Q: What does PBEsol give for an antimony-for-iron substitution in FeAl6 (Cmcm, orthorhombic) (on 1 of 4 sublattice sites)?
A: The substitutional energy is 4.00 eV.

Task: estimate the PBEsol result for a neutral Fe vacancy (site 3 of 3) in Hf2Fe7 (C2/m) (36-atom cell).
Answer: average outward relaxation of the first-neighbor shell around the defect -0.017 angstrom and largest displacement of a host atom 0.118 angstrom

Q: What does PBEsol give for the TaMnCo2 (110) surface (Fm-3m, cubic) (slab thickness = 4.2 Å)?
A: The electronic DOS in a window of about ±0.2 eV centered on the Fermi energy is 0.842 states/eV per atom, the spin polarization around the Fermi energy is -12.33 % and the max. atomic spin moment m_s is 3.365 Bohr magnetons.

Task: estimate the PBEsol result for a neutral C interstitial in Pd2AuAgSn4 (P-3m1) (32-atom cell, from the pure elements) (remark: doubtful).
Answer: defect formation enthalpy ΔH_f 3.80 eV

Q: What does HSE06 give for the Sc2InN (001) surface (Cmcm, orthorhombic) (slab thickness = 11.2 Å)?
A: The electronic DOS in a window of about ±0.2 eV centered on the Fermi energy is 0.414 states/eV per atom.

Task: estimate the PBEsol result for a phosphorus-for-sulfur substitution in BaAg2SiSTe3 (P1, triclinic) (on 1 of 4 sublattice sites).
Answer: substitutional energy 1.55 eV

Q: What does r2SCAN give for an oxygen-for-nitrogen substitution (site 4 of 4) in Ta7NbN8 (C2, monoclinic) (on 1 of 24 sublattice sites)?
A: The substitutional energy is -0.66 eV.

Task: estimate the HSE06 result for a (10-10) film of YRhZn (about 12 Å thick (on the ordered crystal's own axes), with Pd for the outermost Rh).
Answer: calculated bandgap energy 0.00 eV

Q: What does HSE06 give for Ta3Nb5 (Im-3m, cubic)?
A: The calculated bandgap energy is 0.00 eV.

Task: estimate the PBEsol result for Pt3ZnPb2 (Cmcm, orthorhombic).
Answer: electronic DOS in a window of about ±0.4 eV centered on the Fermi energy 0.375 states/eV per atom, G_Hill 30.54 GPa, polycrystalline Young's modulus (Hill) 84.50 GPa, largest normal-mode wavenumber at the simulation cell's Brillouin-zone center 224.6 cm^-1, ν_VRH 0.383 and isotropic aggregate V_P 3.281 km/s

Task: estimate the vdW-DF-C09 result for F substituting for O in La5B2N4O2 (P-1) (1 in 4) (remark: doubtful: it includes the strain energy of another functional's geometry).
Answer: substitutional energy 0.66 eV

Q: What does r2SCAN+D3(BJ) give for a neutral N interstitial in Ti3VTe8 (R-3m) (24-atom cell)?
A: The largest displacement of a host atom is 0.639 angstrom.

Task: estimate the PBEsol result for the Sn5Te6 (110) surface (C2/m, monoclinic) (slab thickness = 18.6 Å).
Answer: surface energy σ 0.26 J/m^2

Q: What does PBEsol give for Co2PdNi5 (R3m, rhombohedral)?
A: The V/N is 11.0 Å^3/atom.

Task: estimate the PET-OMat-S (machine-learned potential) result for a germanium-for-aluminum substitution in Ca3Al2Si2 (C2/m, monoclinic) (on 1 of 10 sublattice sites).
Answer: substitutional energy -0.26 eV

Q: What does r2SCAN+rVV10 give for a hafnium-for-titanium substitution (13-fold site) in Ti4Rh3Co (P4/mmm, tetragonal) (on 1 of 16 sublattice sites) (remark: doubtful)?
A: The net magnetic moment of the simulation cell (spin only) is 4.222 Bohr magnetons.

Q: What does LDA give for CaAg2S2 (P-3m1, trigonal)?
A: The V/N is 19.3 Å^3/atom.

Q: What does PBEsol give for YbTl3 (Pm-3m)?
A: The V/N is 26.0 Å^3/atom.

Q: What does HSE06 give for the cobalt tellurite (001) surface (Pnma, orthorhombic) (slab thickness = 5.3 Å) (remark: not the ground state)?
A: The calculated bandgap energy is 3.38 eV.

Q: What does PET-MAD-S 1.6 (machine-learned potential) give for MgYAg6 (C2/m, monoclinic)?
A: The bulk modulus B_0 is 77 GPa.

Task: estimate the r2SCAN result for the (100) surface of Sc2Co2Zn (Immm) (11.8 Å film).
Answer: electronic DOS in a window of about ±0.2 eV centered on the Fermi energy 0.694 states/eV per atom

Task: estimate the PBEsol result for MoFe2Co2 (P-1, triclinic).
Answer: isotropic aggregate V_P 6.118 km/s, aggregate shear-wave velocity V_S 3.016 km/s and θ_D from the mean sound velocity 445.0 K

Q: What does PBEsol+SOC give for the (110) surface of CoFe (Pm-3m) (4.0 Å film)?
A: The surface energy σ is 2.58 J/m^2.

Task: estimate the HSE06 result for S substituting for Se (site 2 of 5) in a sheet of W2Mo3Se10 (1 in 20) (remark: doubtful).
Answer: ionisation energy 5.68 eV